Computed values

formula	symmetry	system	theory	remark	formation energy from the elements [eV per atom]
CdGa7	Fm-3m	-	TPSS	-	0.0
Ti3Te4	R-3m	-	HSE06	doubtful: it includes the strain energy of another functional's geometry	-0.5
NbSe2	Pa-3	-	HSE06+D3(BJ)	-	-0.5
Fe5PtPdNi	Immm	-	r2SCAN	doubtful: it includes the strain energy of another functional's geometry	-0.1
Ag2HfWO6	R3	-	r2SCAN+rVV10	doubtful: it includes the strain energy of another functional's geometry	-2.1
MnTiSb2	P-3m1	-	PBEsol	-	-0.2
CaAl2SnO6	P-3m1	-	LDA	doubtful: it includes the strain energy of another functional's geometry	-2.8
Pb3SSe2	C2/m	C2/m-ordered	r2SCAN	-	-0.7
LiCo3C	Pm-3m	-	MS-PBEl	doubtful	0.1
Cd2SnGeAs4	Ama2	-	PET-OMat-S (machine-learned potential)	-	0.0
Al4CN2Se	I-42m	-	HSE06	-	-0.8
Sn3Cd3Se5Te	P4mm	-	BLYP	doubtful: it includes the strain energy of another functional's geometry	-0.4